DFT results

| crystal | symmetry | theory | remark | ΔE_mix vs. P6̄m2 LiO and P6̄m2 NaO [meV per atom] |
|---|---|---|---|---|
| LiNa₅O₆ | R32, #155 | HSE | doubtful: the cell and its end members may not have kept one structure | 70.56 |